DFT results

compound, space group, system, theory, result
Mo3NbS8, "Imm2, #44", uniaxial strain ∥ [100]: -2.4%, r2SCAN+rVV10, elastic strain energy 7.278 meV/atom; applied uniaxial stress (σ > 0 for tension) -5.279 GPa
Cu, Fm-3m, +3% uniaxial strain along [111], PET-OMat-S (machine-learned potential), elastic strain energy 6.075 meV/atom; applied uniaxial stress (σ > 0 for tension) 5.406 GPa
SnTi2Sr3O9, "P4/mmm, #123", (001)-plane biaxial strain: +1.5%, rigid-ion Morse (force field), elastic strain energy 4.717 meV/atom; average in-plane stress (tensile positive) 3.913 GPa
B20 RuSi, -, (001)-plane biaxial strain: -2.25%, PBE, elastic strain energy 12.76 meV/atom; average in-plane stress (tensile positive) -6.843 GPa